Calculated properties

compound, space group, system, functional, remark, result
V4Rh(001), "C2/m, monoclinic", d_slab = 10.5 Å, PBEsol, -, density of states N(E) averaged over approximately E_F ± 0.2 eV 1.151 states/eV per atom
IrN2, "P21/c, monoclinic", "C_N defect (site 2 of 2), substitution level 1/24", r2SCAN+rVV10, doubtful: it includes the strain energy of another functional's geometry, substitutional energy 1.02 eV
YFe4As2, "P42/mnm, tetragonal", -, HSE06, doubtful: it includes the strain energy of another functional's geometry, formation energy from the elements -0.32 eV atom⁻¹
Ta5Mo4Co(110), "P4/mmm, tetragonal", d_slab = 6.8 Å, r2SCAN, -, magnetization M 0.15 μB per atom
LiLuSe2, "R-3m, rhombohedral", -, HSE06, -, atomic volume 22.2 Å³ per atom
Ti2N2O, "P1, triclinic", "V_N (q = 0) defect (site 4 of 6), 30-site supercell, all Δμ = 0 relative to the elemental phases", LDA, doubtful: it includes the strain energy of another functional's geometry, E_f 1.75 eV
Ti2NbPd8(001), "C2/m, monoclinic", d_slab = 12.0 Å, PBEsol, -, workfunction 4.13 eV
ScPdCu, "Cmcm, orthorhombic", -, MACE-MPA-0 (machine-learned potential), -, atomic volume 16.7 Å³ per atom
Ni5GaSe2, -, "Se_Ga (q = 0) defect in a sheet, 32 atoms per supercell", r2SCAN, -, thickness excluding van der Waals radii 6.496 Å; mean outward relaxation of the nearest neighbours around the defect 0.020 Å; maximum host-atom displacement 0.052 Å
Y6Sb2As3Te, "P-1, triclinic", "Te_i (q = 0) defect, 36-site supercell, all Δμ = 0 relative to the elemental phases", MACE-MPA-0 (machine-learned potential), -, E_f 2.77 eV
LuGaB2O5N, "P1, triclinic", close dopant pair, HISS, doubtful: it includes the strain energy of another functional's geometry, pairwise interaction energy ΔE_int (positive = repulsive) -0.156 eV
A15 Nb3Si, "Pm-3n, cubic", "Cd_Si defect, substitution level 1/8", mBEEF, -, density of states N(E) averaged over approximately E_F ± 0.4 eV 1.036 states/eV per atom